Computed values

Within rVV10, the $\mathrm{Ge_{C}}$ defect in 3R graphite (C) (sublattice concentration 1/64) is found to have a substitutional energy of 5.88 eV.
Within r²SCAN, P substituting for Se (site 1 of 2) in LaIr4Se8 (R-3m) (1 in 16) is found to have a substitutional energy of 0.17 eV.